formula	space group	functional	remark	lowest optical phonon frequency at Γ (imaginary shown as negative) [cm⁻¹]
monoclinic ZnCd2SeTe2	Cm	PBEsol	-	39.07
Rh3Co4	R3m	PBEsol	-	63.74
Tl3SeF	P21/m	PET-MAD-S 1.6 (machine-learned potential)	-	16.73
hexagonal In3CuCa3Si2	P-62m	PBEsol	-	84.18
monoclinic Sn2BaRb2Se4	C2/m	SevenNet-l3i5 (machine-learned potential)	-	15.24
tetragonal Rh5V4	I4/mmm	PET-OMat-S (machine-learned potential)	-	61.12
rhombohedral Ag7Pd2Ba3	R-3m	PBEsol	-	41.72
tetragonal Ir4Mn	I4/m	PBEsol	not the ground state	129.6
orthorhombic PtV11	Immm	PBEsol	-	135.3
tetragonal Au2YMg	P4/mmm	PBEsol	-	63.51
Mg8Pt2Bi3	Cmmm	PBEsol	-	26.10
monoclinic Hg2CdS3	Cc	PBEsol	-	24.94
orthorhombic VTaSi	Pnma	PET-OMat-S (machine-learned potential)	-	104.3
rhombohedral Zn2RhBa	R3m	r2SCAN	-	37.67
monoclinic BiIn3Se	P2_1/m	PET-MAD-S 1.6 (machine-learned potential)	-	18.51
orthorhombic Pd11V	Cmmm	MACE-MPA-0 (machine-learned potential)	-	95.93